Q: What does DD-PBE0 on HSE06 geometries give for $\mathrm{Ni_{Ti}}$ in rutile (titanium dioxide) (charge -1, spin 1/2, about C2h symmetry, nucleus: O with 2 Ti at 1.87 Å and 1 Ni at 2.05 Å, 2.05 Å from the atom with the most spin, mean of 2 alike)?
A: The isotropic ¹⁷O hyperfine constant A$_{iso}$ is -60.4 MHz, the axial component of the ¹⁷O hyperfine tensor, (A∥ − A$_{iso}$)/2 is -8.30 MHz, the eQV_zz/h at the ¹⁷O nucleus is -2.46 MHz and the Voronoi spin population of the atom is 0.054 electrons.

Q: What does HSE06 on r2SCAN geometries give for substitutional Sn on the Si site at the Si-core 90° Shockley partial in cubic silicon carbide (SiC) in #216 (Burgers vector 1/6⟨112⟩, line along ⟨110⟩, glide plane (111), core structure: glide set, with the double-period reconstruction, one defect per 12.3 Å of line) (remark: the same calculation in r2SCAN missed its lab check in Si)?
A: The defect–dislocation binding energy at E$_F$ = E$_V$ + 0.64 eV, positive for attraction is 0.92 eV and the defect–dislocation binding energy at E$_F$ = E$_V$ + 2.23 eV, positive for attraction is 0.92 eV.

Task: estimate the hybrid DFT (HSE06) result for Au on Si's site next to interstitial Si in diamond cubic Si in Fd-3m (net spin 1 μB at charge 0 and 0 μB at charge -1, in a metastable form at charge -1) (remark: it has rearranged away from the named sites; one charge is never the lowest (negative U); such energies were too low in their lab check).
Answer: vertical transition energy for radiative hole capture, initial charge state -1 1.13 eV

Q: What does r2SCAN on r2SCAN+rVV10 geometries give for γ-InSe (R3m) with 6.25 % of the In atoms substituted by Cd, i.e. 1.1×10²¹ Cd per cm³ (bulk layered crystal, periodic neutral dopants, site beside 3 Se and 1 In (lower half of its layer, along z), undoped r2SCAN+rVV10 lattice, site symmetry 3m, no SOC) (remark: not checked against measurements; another form is close in energy, and other methods may prefer it)?
A: The E$_V$ − E$_F$ is 0.359 eV and the E$_C$ − E$_F$ is 1.106 eV.

Task: estimate the hybrid DFT (HSE06) result for a vacancy on the Ga site near the interface of HfO$_2$ and GaAs (110) (3.3 Å into GaAs from interface 2, lower (110) face of GaAs against HfO$_2$, site bonded to 4 As) (remark: one site in one model; the defect moves or rebonds away from this site; this method missed its lab check).
Answer: ε(+1/-2) − E$_{VBM}$, GaAs 0.44 eV, depth of the (+1/-2) level below the GaAs conduction band minimum 0.81 eV, (+1/-2) charge transition level above the VBM of amorphous HfO$_2$ 3.58 eV and E$_C$ − E$_t$ (+1/-2, a-HfO$_2$) 1.98 eV

Task: estimate the DFT (r2SCAN) result for an O atom (bonded to 3 Ga; 2.64 Å from the defect) at an O vacancy with one H 2.4 Å away (charge -1; as H on metal; the missing O was bonded to 2 Ga and 1 Zn; the metals nearest to the vacant site are Ga at 1.5 Å, Zn at 1.7 Å, Ga at 2.1 Å, Ga at 2.6 Å and Ga at 2.9 Å) in amorphous Ga-Zn-O with Ga:Zn = 5:1 (remark: not checked against measurements; a learned potential made the glass; metals trap two of the electrons; without the cell's charged background, about 0.2 eV higher per unit of positive charge; with the core hole its sign may differ).
Answer: initial-state contribution to the O 1s binding energy shift from the average over O atoms in the defect-free film -0.21 eV and O 1s binding energy shift in the initial-state approximation, relative to the same atom without the defect -0.19 eV

Q: What does transition-state theory on r2SCAN+rVV10 give for the reaction Si-C + HBr → Si-Br + H-C of one molecule with one Si-C bond in CH$_2$-bridged OSG (SiCOH) with CH$_2$ at 25% of the bridging sites (modeled as Si$_{32}$C$_{16}$O$_{48}$H$_{32}$) (one site picked for a low-lying product, d(Si–C) = 1.87 Å, attacked Si bound to 2 O + 2 C, leaving C to 2 H + 2 Si, ∠Si–C–X = 103°, 114°, 116°) (remark: not checked against measurements; the glass is a bond-switching model; other bonds change too; no tunnelling or back reaction)?
A: The log10(A/s⁻¹) at 25 °C (ZPE term included in A) is 11.7, the log10 of the reaction rate constant k in s⁻¹ at 400 °C, starting from the molecular precursor state beside the bond is -13.0, the decadic logarithm of the rate in s⁻¹, normalised per bond, with the dissolved molecules in equilibrium with 1 bar of gas at 400 °C is -17.3, the log10(A/s⁻¹) at 400 °C (ZPE term included in A) is 11.9, the log10 of the reaction rate constant k in s⁻¹ at 900 °C, starting from the molecular precursor state beside the bond is -2.3 and the decadic logarithm of the rate in s⁻¹, normalised per bond, with the dissolved molecules in equilibrium with 1 bar of gas at 900 °C is -7.6.

Task: estimate the DFT (r2SCAN) result for La on Zr's site next to N on O's site in HfZrO4 in Pc (an ordered alloy, in its lowest form at each charge) (remark: not checked against measurements).
Answer: defect relaxation volume for q = 0 12.7 Å³, slope of the defect formation energy versus biaxial strain in the (001) plane (tensile positive) for charge state 0 -187 meV/% and ∂E$_{form}$/∂ε for [100] uniaxial loading with free lateral relaxation, tensile strain positive, charge 0 -84 meV/%

Task: estimate the PBEsol ΔSCF on r2SCAN+rVV10 geometries result for a surface O atom (bonded to 3 Hf, and to Ti of the adsorbate; 3.2 Å below the adsorbate-free surface's top heavy atom) beside intact adsorbed TiCl4 on amorphous HfO2 with 6.7 F per nm² (coverage 0.84 per nm²) (remark: its lab check passed, but had no case like this; one small patch, and a learned potential made the glass; the surface is metastable, as it has a lower form; a bond of the surface opens).
Answer: O 1s BE (vs. E$_{vac}$ of the adsorbate-free surface, one-point calibration to experiment) 536.00 eV and ΔBE(O 1s) vs. the substrate peak 0.22 eV

Q: What does transition-state theory on r2SCAN+rVV10 give for the etch step (*O)Si(OH)3 + H2O(g) + H2O(g) → *OH + H2O(g) + Si(OH)4(g) (H2O breaking the last Si-O back bond, with a second H2O as the proton's relay; once the site has reacted with 2 H2O) on non-crystalline Si$_2$N$_2$O with functional groups at areal densities of 1.7 nm⁻² (NH$_2$), 3.4 nm⁻² (OH) and 3.4 nm⁻² (NH) (initial coordination shell of the reacting Si: 4 O at 1.62, 1.62, 1.63 and 1.63 Å, scissile bond 1.62 Å, supercell area 1.18 nm²) (remark: this method missed its lab check on barriers; a higher saddle may lie on the way; its edge-sharing tetrahedra may be unusually reactive; one patch of a glass that a learned potential made; one site of one small amorphous model; the products lie above the transition state; the surface is metastable, as it has a lower form)?
A: The log₁₀[k(25 °C)/s⁻¹] for reaction from the adsorbed complex is -4.8, the log₁₀[k(250 °C)/s⁻¹] for reaction from the adsorbed complex is 1.7 and the log₁₀[k(600 °C)/s⁻¹] for reaction from the adsorbed complex is 5.1.

Task: estimate the r2SCAN+rVV10 result for layered hexagonal (held flat) AlN with Y on 33.3% of the cation sites (clamped to the wurtzite phase's (0001) plane at -2% biaxial strain, one quasi-random Al32Y16N48 cell).
Answer: cell volume normalised by the number of cation sites 24.16 Å³, axial ratio 1.583 and σ$_∥$ (mean in-plane stress, tensile positive) -22.4 GPa

Q: What does r2SCAN+rVV10 give for the reaction Ge-Ge + HCl → Ge-Cl + H-Ge of one molecule with one Ge-Ge bond in amorphous GeSe (at one 2.6 Å bond picked for a low transition state, with the attacked Ge bonded to 3 Se and 1 Ge, and the leaving Ge to 2 Se and 1 Ge at angles of 92° and 93° to the bond) (remark: this method missed its lab check on reaction energies; a learned potential made the glass; the attacked bond doesn't fully break)?
A: The Δ$_r$E relative to the infinitely separated molecule and glass, negative if exoergic is 0.29 eV.

Task: estimate the r2SCAN+rVV10 result for a shorted capacitor of polar (Pca21) Hf0.5Zr0.5O2 (001) between Ti-ended TiN(111) electrodes (8 cation planes thick, ordered alloy, rock-salt TiN strained to fit the film, abrupt single-domain model, polarization counted from cubic fluorite, with Ta in place of all the outermost cations and 1/2 O added for each outermost cation at its top interface, at the bottom electrode) (remark: this method missed its lab check; includes any change in the interface's bonding).
Answer: n-type SBH difference between polarization states (away from minus toward the electrode) 0.56 eV and effective screening length of the metal–ferroelectric interface 0.050 Å

Q: What does PW6B95-D3(BJ)//ωB97X-D3(BJ) give for the gas-phase ligand exchange Ir(Me-amd)(CO)2 + SiH3N(CH3)2 → Ir(N(CH3)2)(CO)2 + SiH3N(C(CH3)(NCH3))(CH3) (Me-amd: N,N'-dimethylacetamidinate) (remark: not checked against measurements; a far lower saddle may exist)?
A: The enthalpy of the singlet transition state for step 1 of 2 relative to the separated reactants at 298 K is 32.3 kJ/mol.

Q: What does PBEsol on r2SCAN+rVV10 geometries give for a metal-ferroelectric-metal stack of (001)-oriented Pca2_1 Hf$_{0.5}$Zr$_{0.5}$O$_2$ and Si-terminated CoSi$_2$(001) at zero bias (8 cation planes thick, ordered alloy, fluorite-type CoSi2 strained to fit the film, abrupt single-domain model, polarization counted from cubic fluorite, with 1/2 O removed and 1/2 N added for each outermost cation at its top interface, polarized away from the top interface) (remark: not checked against measurements; the electrode is strained by up to 5.1%; includes any change in the interface's reconstruction)?
A: The energy change from the stoichiometric interface (relative to O2 and N2 at 0 K, uncorrected) is 2.97 eV per O replaced.

Q: What does DFT (r2SCAN) give for a Zn atom (bonded to 5 O; 2.71 Å from the defect) at interstitial H (charge +1; as a hydroxyl; nearest metals In at 2.5 Å, In at 2.6 Å, Ga at 2.6 Å, Zn at 2.7 Å and In at 2.7 Å) in a-In–Ga–Zn–O with cation ratio In:Ga:Zn = 2:1:3 (remark: such values missed their lab check; a learned potential made the glass)?
A: The nuclear quadrupole coupling constant C_Q of ⁶⁷Zn is -21.8 MHz and the quadrupolar asymmetry is 0.49.

Q: What does r2SCAN+rVV10//rev-vdW-DF2 give for SiH$_2$I$_2$ adsorbate on CoSi$_2$(111) (Si termination) precovered with diisopropylacetamidinate at 1.3 nm⁻² (1.49 nm² cell, iPr-amd: N,N'-diisopropylacetamidinate) (remark: the same calculation in rev-vdW-DF2 missed its lab check on clean surfaces)?
A: The adsorption energy E$_{ads}$ (negative = bound) is -0.53 eV.

Q: What does DFT (r2SCAN) give for tetragonal niobium trialuminide (NbAl$_3$) in #139 (D0₂₂ type, tensile loading along [001] superimposed on 2 GPa hydrostatic tension held fixed, remaining stresses relaxed, stress and strain referred to the hydrostatically stretched state)?
A: The d(Nb–Al) of the most stretched bond at tensile strain ε = 0% is 2.889 Å, the d(Nb–Al) of the most stretched bond at tensile strain ε = 1% is 2.904 Å, the d(Nb–Al) of the most stretched bond at tensile strain ε = 2.5% is 2.926 Å, the d(Nb–Al) of the most stretched bond at tensile strain ε = 5% is 2.964 Å, the d(Nb–Al) of the most stretched bond at tensile strain ε = 7.5% is 3.004 Å and the d(Nb–Al) of the most stretched bond at tensile strain ε = 10% is 3.044 Å.

Task: estimate the r2SCAN-D4//rev-vdW-DF2 result for solid Mn(C13H9)(CO)3 (C13H9 has SMILES c1ccc2c(c1)cc1cccc[c-]12) (molecular crystal, space group P212121, 8 formula units per primitive cell) (remark: the same calculation in rev-vdW-DF2 missed its lab check on differences between like compounds).
Answer: sublimation energy excluding zero-point and thermal contributions 103.3 kJ/mol, Δ$_{sub}$H at 298 K (approximated by static Δ$_{sub}$E − 2RT) 98.3 kJ/mol and D4 term of the sublimation energy excluding zero-point and thermal effects 64.0 kJ/mol

Task: estimate the hybrid DFT (HSE06) result for P on In's site near the interface of Al2O3 on In-terminated InP(001) (0.9 Å into the InP from interface 1, the upper cation-terminated (001) face of InP against Al2O3, at a site bonded to 2 O + 2 P) (remark: one site in one model; one charge is only metastable; includes a wider rearrangement of the stack; not converged with the cell's size; this method missed its lab check; includes rebonding).
Answer: defect transition level above the valence band of InP for charge -2 → -1, without lattice relaxation after the transition 1.03 eV, E$_{rel}$ (q: -2 → -1, after the vertical transition) 0.87 eV and configuration-coordinate difference ΔQ between the -1 and -2 charge states 26.0 amu^½ Å

Q: What does r2SCAN+rVV10 give for the ligand transfer F* + In(CH3)3 → CH3* + InF(CH3)2, which hands CH3 to a top Zr atom (originally bonded to 6 F) on (100)-oriented β-ZrF$_4$ surface (1.54 nm² surface cell)?
A: The TS Bader partial charge on the reacting Zr atom is 2.78 e, the TS Bader partial charge on the reacting F atom is -0.72 e, the TS Bader partial charge on the reacting In atom is 1.39 e and the TS Bader partial charge on the reacting C atom is -0.52 e.

Task: estimate the DFT (r2SCAN) result for an O atom (bonded to 2 In, 1 Ga and 1 Zn; 3.85 Å from the defect) at interstitial H (charge +1; as a hydroxyl; nearest metals In at 2.5 Å, In at 2.6 Å, In at 2.6 Å, In at 2.7 Å and Ga at 2.8 Å) in a-In–Ga–Zn–O with cation ratio In:Ga:Zn = 4:1:1 (remark: not checked against measurements; a learned potential made the glass; without the cell's charged background, about 0.2 eV higher per unit of positive charge; with the core hole its sign may differ).
Answer: initial-state contribution to the O 1s binding energy shift from the average over O atoms in the defect-free film 0.04 eV and O 1s binding energy shift in the initial-state approximation, relative to the same atom without the defect -0.03 eV

Q: What does r2SCAN+rVV10//rev-vdW-DF2 give for SiH3CH3 adsorbed on Si-terminated PtSi(011) (axes b < a < c) precovered with 3.8 CH2CHCH2 per nm² (1.58 nm² cell) (remark: the same calculation in rev-vdW-DF2 missed its lab check on clean surfaces)?
A: The adsorption energy E$_{ads}$ (negative = bound) is -0.38 eV and the adsorption energy difference from the bare surface (positive if weaker) is -0.06 eV.

Q: What does r2SCAN+rVV10 give for the band of the antisymmetric Si-C stretch of CH3 bonded to Si (mixed with the rock of CH3 bonded to Si; one mode per cell) at the reacting site before the step O-SiMe3* + GaMe3 → O-GaMe2* + SiMe4 (earlier: SiMe3(NMe2) binds at O-H and loses NMe2 as HNMe2) on low-cristobalite SiO$_2$(101) (single-silanol coverage: 4.9 nm⁻²) (cell area 1.6 nm²) (remark: not checked against measurements; less sure, as it couples to atoms that were held)?
A: The surface-normal component of the infrared intensity per cell is 0.1 km/mol.